Calculated properties

r2SCAN predicts that interstitial O at the Σ3 (111)[1-10] symmetric tilt grain boundary in bcc Mo (one O atom per 0.17 nm² of boundary, pulled along its normal at 0 K with the lateral lattice held, 30-site bicrystal 4.5 Å across at its narrowest with boundaries 14 Å apart) (remark: not checked against measurements) has a change in the ideal tensile strength from the clean boundary's of -43.8 %.
PBEsol predicts that O_i at the Σ9(114)[1-10] STGB in bcc W (0.21 nm² of boundary per O atom, tensile test along the boundary normal at T = 0 K, in-plane lattice constants held fixed, 34-site bicrystal, shortest in-plane dimension 4.5 Å, boundary separation 13 Å) (remark: not checked against measurements; the boundary with O rearranged before its highest stress) has a change in the ideal tensile strength from the clean boundary's of -17.8 %.